Computed values

Task: estimate the PBEsol+SOC result for Au4CoSn2S7 (No. 5) (remark: not the ground state).
Answer: net magnetic moment μ 0.21 μB per atom

Q: What does r2SCAN give for PdPbI6 (No. 166) ((0001) biaxial strain, ε = -0.75%)?
A: The strain along the (0001) plane normal is 0.367 %.

Q: What does BEEF-vdW give for WCu8 (No. 139) (in the unit cell of WNi8)?
A: The calculated band-gap energy is 0.00 eV.

Task: estimate the vdW-DF2 result for Cd4ZnSeTe4 (No. 119) (remark: doubtful: the gap is so narrow that the bands may be crossed or inverted).
Answer: calculated direct gap Eg,dir 0.038 eV

Q: What does r2SCAN-L give for Hf2ZrN2 (No. 160)?
A: The formation energy is -1.58 eV/atom.

Task: estimate the mBJ result for La2Y3LuO9 (No. 156) (remark: doubtful).
Answer: mh* (harmonic average over directions) 2.181 mₑ

Q: What does PET-OMAD-S (machine-learned potential) give for Au2Ag3 (No. 71)?
A: The bulk modulus B0 is 131 GPa.

Q: What does r2SCAN give for Ti2Zr2O (P4/mmm)?
A: The N(E) within ~0.2 eV of EF is 0.998 states/eV per atom, the polycrystalline shear modulus in the Voigt-Reuss-Hill approximation is 73.26 GPa, the VRH-averaged elastic modulus E is 187.8 GPa, the elastic constant C11 is 240.1 GPa, the elastic constant C12 is 84.11 GPa and the elastic constant C13 is 106.3 GPa.

Task: estimate the HSE06+D3(BJ) result for NbTiMoS6 (No. 156) ((0001) biaxial strain, ε = +1%).
Answer: N(E) within ~0.2 eV of EF 0.266 states/eV per atom, strain energy 3.066 meV atom⁻¹ and mean in-plane stress σ∥ (positive = tensile) 2.696 GPa

Q: What does HSE06 give for MnFeF6 (No. 148) (remark: not the ground state)?
A: The maximum spin magnetic moment on a single atom is 4.403 μ_B.

Q: What does Stillinger-Weber (force field) give for Cd4Zn2Se5Te (No. 156)?
A: The elastic constant C44 is 25.02 GPa, the ν (Hill average) is 0.287, the speed of sound (longitudinal, polycrystalline) is 4.082 km/s, the transverse sound velocity vt of the polycrystalline aggregate is 2.232 km/s and the Debye temperature ΘD from the average sound velocity is 247.6 K.

Task: estimate the PBEsol result for HfFe2Al (No. 225) (-1% uniaxial strain parallel to [110]).
Answer: net magnetic moment μ 0.22 μB per atom

Q: What does mTASK give for As4SSe5 (C2/m)?
A: The N(E) within ~0.2 eV of EF is 0.089 states/eV per atom.

Q: What does r2SCAN give for Sc4Pd5In (No. 123)?
A: The formation energy is -0.87 eV/atom.

Task: estimate the PBEsol result for Zr2BC (No. 63) (in the unit cell of Zr2BN).
Answer: N(E) within ~0.2 eV of EF 0.365 states/eV per atom, polycrystalline shear modulus in the Voigt-Reuss-Hill approximation 153.4 GPa, VRH-averaged elastic modulus E 380.6 GPa, ν (Hill average) 0.241, speed of sound (longitudinal, polycrystalline) 8.146 km/s and transverse sound velocity vt of the polycrystalline aggregate 4.761 km/s

Q: What does r2SCAN give for Ba2SrInO (No. 123)?
A: The lattice parameter along the a axis is 5.568 angstrom, the c is 5.111 angstrom, the density ρ is 5.167 g/cm3 and the avg. NN distance rNN is 2.892 angstrom.

Q: What does PBEsol give for Ru4NiAl3 (No. 123)?
A: The cell volume per atom is 12.9 Å³ per atom.

Q: What does r2SCAN+SOC give for CsRbCu2F6 (No. 97) (at 2 GPa)?
A: The cell volume per atom is 14.5 Å³ per atom.

Task: estimate the revM11 result for RbICl6 (No. 166).
Answer: energy at which optical absorption first reaches 10 per micrometre 6.875 eV, reflectance at 589 nm 8.480 %, real part of the complex refractive index at 589 nm 1.822, extinction coefficient k at 589 nm 0.000, real part of the complex refractive index at 193 nm 2.422 and extinction coefficient k at 193 nm 0.000

Task: estimate the PBEsol+DMFT result for Cd2LaRh (No. 63).
Answer: highest long-lived on-site d-electron moment in the paramagnetic (PM) phase 0.022 μ_B, maximum short-time (τ = 0) d-shell moment 1.087 μ_B and quasiparticle mass enhancement 1.034

Task: estimate the MACE-MPA-0 (machine-learned potential) result for CaPb2Nb3O9 (No. 164).
Answer: cell volume per atom 13.7 Å³ per atom

Q: What does HSE06 give for BeAs2 (No. 15) (at 8 GPa)?
A: The calculated band-gap energy is 0.96 eV.

Task: estimate the PET-OMat-S+D3(BJ) (machine-learned potential) result for In2Al3AsSb4 (No. 8).
Answer: Debye temperature ΘD from the average sound velocity 243.9 K

Task: estimate the PBEsol result for FeAlSn (I4mm) (+2.25% biaxial strain in the (001) plane).
Answer: strain along the (001) plane normal -2.564 %

Q: What does optB88-vdW give for Nb2V2C3 (C2/m)?
A: The N(E) within ~0.2 eV of EF is 0.538 states/eV per atom.

Task: estimate the r2SCAN result for Ca4NiSe5 (No. 166).
Answer: mh* (harmonic average over directions) 0.546 mₑ and maximum spin magnetic moment on a single atom 1.422 μ_B

Task: estimate the HSE06 result for Hf2Ir3CuSi4 (P-4m2).
Answer: bulk modulus B0 208 GPa

Task: estimate the r2SCAN+rVV10 result for Bi2FeAlO6 (P4/mmm).
Answer: reflectance at 589 nm 27.93 %, real part of the complex refractive index at 589 nm 3.241, extinction coefficient k at 589 nm 0.027, real part of the complex refractive index at 193 nm 1.764 and extinction coefficient k at 193 nm 2.224

Q: What does PET-OMat-S (machine-learned potential) give for Ba6Mo2N6O (No. 148)?
A: The bulk modulus B0 is 54 GPa.

Task: estimate the r2SCAN+SOC result for PbTe (Pm-3m) (at 1.5 GPa).
Answer: N(E) within ~0.2 eV of EF 0.653 states/eV per atom and Fermi-surface average of vF 5.437 10⁵ m/s

Task: estimate the LDA result for W3Se4STe (No. 8) (at 1 GPa).
Answer: calculated direct gap Eg,dir 1.490 eV

Task: estimate the PET-MAD-S 1.6 (machine-learned potential) result for In3AlGa2P3Sb3 (No. 157).
Answer: bulk modulus B0 56 GPa